Computed values

Pb2BeMgP4 (I-4, no. 82) by HSE06 (remark: doubtful: it includes the strain energy of another functional's geometry) → formation energy per atom -0.09 eV atom⁻¹
HfCu2STe2 (C2/m, no. 12) by r²SCAN → formation energy per atom -0.73 eV atom⁻¹
TaSnVS6 (P3m1, no. 156) by optPBE-vdW → formation energy per atom -0.84 eV atom⁻¹
CaMgSi2Al (I-4m2) by MACE-MPA-0 (machine-learned potential) → formation energy per atom -0.27 eV atom⁻¹
Li4Pt2Ba (I4/mmm, no. 139) by r²SCAN → formation energy per atom -0.37 eV atom⁻¹
Ta6CN2 (P-31m, no. 162) by BLYP → formation energy per atom -0.86 eV atom⁻¹
In2MgSe2Te2 (C2, no. 5) by AM05 → formation energy per atom -0.57 eV atom⁻¹
ZnMg3Si2S8 (R-3m, no. 166) by PET-OMat-S (machine-learned potential) → formation energy per atom -0.87 eV atom⁻¹
NbW2C2Si (Amm2, no. 38) by r²SCAN+SOC (remark: doubtful: it includes the strain energy of another functional's geometry) → formation energy per atom -0.08 eV atom⁻¹
TlAsSe2 (R3m) by RPA@r²SCAN → formation energy per atom -0.22 eV atom⁻¹
Pb3SnRh2 (Pn-3m, no. 224) by HSE06 → formation energy per atom -0.24 eV atom⁻¹
GaInB2Sb4 (Amm2, no. 38) by AM05 → formation energy per atom 0.35 eV atom⁻¹
GaInSTe (P-3m1, no. 164) by vdW-DF3-opt2 → formation energy per atom -0.37 eV atom⁻¹
RuNbHfN3 (P312, no. 149) by PET-OMat-S (machine-learned potential) → formation energy per atom -0.73 eV atom⁻¹
Ru3WMo4 (I4/mmm, no. 139) by LDA+SOC (remark: doubtful: it includes the strain energy of another functional's geometry) → formation energy per atom 0.27 eV atom⁻¹
YNa2AgCl6 (R3, no. 146) by GGA-PBEsol → formation energy per atom -1.77 eV atom⁻¹
Bi4Sr4Rb3K (I4mm, no. 107) by r²SCAN+SOC → formation energy per atom -0.85 eV atom⁻¹
NaIH6 (R-3m, no. 166) by GGA-PBEsol → formation energy per atom 0.68 eV atom⁻¹
BiAg5F8 (C2/m, no. 12) by LDA (remark: doubtful: it includes the strain energy of another functional's geometry) → formation energy per atom -1.30 eV atom⁻¹
SnSiS2Se2 (C2, no. 5) by vdW-DF-cx (remark: doubtful: it includes the strain energy of another functional's geometry) → formation energy per atom -0.46 eV atom⁻¹
V4W (R-3m) by HSE06 (remark: doubtful: it includes the strain energy of another functional's geometry) → formation energy per atom -0.03 eV atom⁻¹
NiIrLa2 (R3m, no. 160) by LDA (remark: doubtful: it includes the strain energy of another functional's geometry) → formation energy per atom -0.38 eV atom⁻¹
Zn3Cd2Se3TeS (Cm, no. 8) by rev-vdW-DF2 (remark: doubtful: it includes the strain energy of another functional's geometry) → formation energy per atom -0.60 eV atom⁻¹
In4Te2SeS (R3m) by rVV10 → formation energy per atom -0.39 eV atom⁻¹